DFT results

Within MACE-MPA-0 (machine-learned potential), HgTe in F-43m (-4.5% biaxial strain in the (001) plane) is found to have a min. optical phonon freq. at Γ (imag. as negative) of 99.46 cm^-1.

Within r2SCAN, spinel cadmium indium oxide ((111)-plane biaxial strain: -1.2%) is found to have a min. optical phonon freq. at Γ (imag. as negative) of 80.75 cm^-1.

Within PBEsol, Pb2CuS3 in Immm, #71 is found to have a min. optical phonon freq. at Γ (imag. as negative) of 32.90 cm^-1.

Within PBEsol, Zr3Bi2 in R-3m (on the lattice of Ti3Bi2) is found to have a min. optical phonon freq. at Γ (imag. as negative) of 64.76 cm^-1.

Within r2SCAN, Ta2NbCN2 in Pm, #6 (shear strain of +4.5% between the [100] and [010] directions) is found to have a min. optical phonon freq. at Γ (imag. as negative) of 129.6 cm^-1.

Within PBE0, Fr2MoCuI6 in Fm-3m, #225 (P = 0.5 GPa) (remark: not the ground state) is found to have a min. optical phonon freq. at Γ (imag. as negative) of -26.73 cm^-1.

Within r2SCAN, CsKBrI in R3m, #160 (+2% [0001] uniaxial strain) is found to have a min. optical phonon freq. at Γ (imag. as negative) of 52.32 cm^-1, a direction-averaged optical dielectric constant of 2.591, a directionally averaged long-wavelength refractive index of 1.610 and a signed birefringence (n_ε − n_ω) of 0.010.

LaAgOSe in P4/nmm (+1% uniaxial strain along [001]) was studied in PBEsol, where its min. optical phonon freq. at Γ (imag. as negative) equals 44.92 cm^-1.